GaPN2O (Cm), +3% biaxial strain in the (001) plane; DFT-PBEsol; volume 12 Å³/atom